DFT results

formula	symmetry	case	method	remark	result
YOs3B2	P6/mmm	neutral point defect Os_Y, 36-atom cell, chemical potentials of the pure elements	MACE-MPA-0 (machine-learned potential)	-	defect formation energy 3.44 eV
GdBiO4	P2_1/c	-	r²SCAN	doubtful	hole mass (harmonic mean over directions) 3.925 m_e
Ta4GaC3	P6_3/mmc	-	HSE06	-	energy of formation -0.73 eV/atom
HfNb2Ti3C6	C2/m	neutral point defect V_Ti (site 1 of 2), supercell size: 36 atoms	PBEsol	-	density of states within about 0.4 eV of the Fermi level 0.273 states/eV per atom
TaMn2B4	Immm	Ga substituting for B (3-fold site), 1 in 20	HSE06	doubtful: it includes the strain energy of another functional's geometry	substitution energy 4.21 eV
Mg4HfZr3Rh4Ga4	P-43m	-	HSE06	doubtful: it includes the strain energy of another functional's geometry	energy of formation -0.66 eV/atom
MgPt5Zn4	P4/mmm	(110) surface plane, thickness t = 8.1 Å	HSE06	-	density of states within about 0.2 eV of the Fermi level 0.247 states/eV per atom
CaZnGa3	I4mm	(100) surface plane, thickness t = 4.1 Å	PBEsol	-	work function 4.10 eV
MgZn2SSe2	Cm	-	DD-r²SCANH	-	calculated band gap 3.50 eV
Co3Pt	I4/mmm	(100) surface plane, thickness t = 5.4 Å	HSE06	doubtful: the cells may be in different spin or electronic states, so their differences needn't come from the stated change	work function 4.45 eV
RuCoNiAl	I-4m2	neutral B interstitial, 32-atom cell, from the pure elements	N12	doubtful: it includes the strain energy of another functional's geometry	defect formation energy -0.75 eV
NiAu2Zn3	-	(101) film, about 9 Å thick (on the ordered crystal's own axes), with Pt for the outermost Au	r²SCAN	-	work function 4.58 eV
CrCo5	Cm	(010) surface, 6.2 Å film	optB88-vdW	doubtful: the cells may be in different spin or electronic states, so their differences needn't come from the stated change	work function 4.31 eV
TaRuPt2	P4/mmm	neutral point defect O_i, supercell size: 32 atoms	r²SCAN	-	density of states within about 0.4 eV of the Fermi level 0.560 states/eV per atom
Zr2TiAl3	P6_3/mmc	-	BEEF-vdW	-	density of states within about 0.4 eV of the Fermi level 0.958 states/eV per atom
PdCu2Sn2	P-6m2	-	PET-OMat-S (machine-learned potential)	-	energy of formation -0.13 eV/atom
Cd4ZnSTe4	Imm2	(100) surface plane, thickness t = 4.4 Å	vdW-DF3-opt1	-	ionization energy 5.36 eV
NbCrGaC	P6_3mc	-	r²SCAN	-	energy of formation -0.29 eV/atom
YAg2Al2	P4/nmm	(110) surface plane, thickness t = 4.2 Å	PBEsol	-	surface energy 1.31 J/m2
LaAuGa2	Cmcm	-	r²SCAN	-	density of states within about 0.4 eV of the Fermi level 0.325 states/eV per atom; shear modulus (Hill average) 42.80 GPa; Young's modulus (Hill average) 110.1 GPa; Poisson's ratio (Hill average) 0.286; longitudinal speed of sound in a polycrystal 3.898 km/s; transverse speed of sound in a polycrystal 2.132 km/s
NiAs-type IrSb	-	(11-20) surface plane, thickness t = 8.0 Å	r²SCAN	-	calculated band gap 0.00 eV
Sc6RuTe2	P31m	Mo substituting for Sc (11-fold site), 1 in 18	PET-OMAD-S (machine-learned potential)	-	substitution energy 2.22 eV
W2MoTe6	P-6m2	point defect Cr_Mo, site fraction 1/4	r²SCAN50	-	calculated widest gap near the Fermi level 1.582 eV; calculated gap between filled and empty levels 1.582 eV
HfWSi	Pnma	-	PBEsol	-	density of states within about 0.4 eV of the Fermi level 0.402 states/eV per atom